Simulation summary

With HSE06-D3(BJ)//r2SCAN+rVV10 with a CCSD(T) cluster correction, we obtain for the etch step (*Si)3Si(OH) + HCl(g) → (*Si)2SiCl(OH) + *SiH (HCl breaking the Si-Si back bond) on Si(111):OH (one OH bound to each first-layer Si) (lateral cell size: 1.15 nm²) (remark: r2SCAN+rVV10 missed its lab check on barriers; a higher saddle may lie on the way; a lower path may exist; the saddle covers only a later part of the step) an activation barrier (from the adsorbed state) of 1.68 eV and a transition-state energy (relative to the separated reactants) of 1.36 eV.
Calculations on an O atom (bonded to 1 In and 3 Zn at 1.90 to 2.38 Å) in a-InGaZnO (In:Ga:Zn = 5:1:6) (defect-free quenched configuration #7) with LAK on r2SCAN geometries (remark: such values missed their lab check; a learned potential made the glass) yield a quadrupole coupling C_Q of ¹⁷O of -2.54 MHz.
Calculations on the H interstitial at the SiO₂/Si₀.₇₅Ge₀.₂₅(001) interface (Si₀.₇₅Ge₀.₂₅ strained to Si) (0.9 Å inside a-SiO₂ from interface 2, coordinated by 1 O (q = +1) or 1 Si (q = -1)) with HSE06 (remark: one site in one model; its rebonding leaves an atom further out short of a bond; a lower state of another sort isn't counted; this method missed its lab check) yield a transition level above valence band of Si0.75Ge0.25 (0/-1) of 0.64 eV, a transition level below conduction band of Si0.75Ge0.25 (0/-1) of 0.28 eV, a transition level above valence band of amorphous SiO2 (0/-1) of 4.97 eV and a transition level below conduction band of amorphous SiO2 (0/-1) of 2.51 eV.
Calculations on an O atom (of a hydroxyl; neighbours Zn at 2.00 Å (which has 4 O), Zn at 2.05 Å (4 O), Zn at 2.34 Å (5 O); H at 0.981 Å; 0.98 Å from the defect) at interstitial H (charge +1; as a hydroxyl; nearest metals Zn at 2.3 Å, Zn at 2.4 Å, Ga at 2.6 Å, Zn at 2.7 Å and Zn at 3.1 Å) in amorphous Ga-Zn oxide (Ga:Zn = 1:2) (1 eV broadening, energy scale calibrated to ZnO's measured peak) with r2SCAN with a full core hole (remark: not checked against measurements; a learned potential made the glass; includes a lasting rearrangement of the glass) yield a peak cross-section of the O K-edge absorption (1st of 3 peaks) of 1.38 Mb, a peak cross-section of the O K-edge absorption (2nd of 3 peaks) of 1.35 Mb and a peak cross-section of the O K-edge absorption (3rd of 3 peaks) of 0.39 Mb.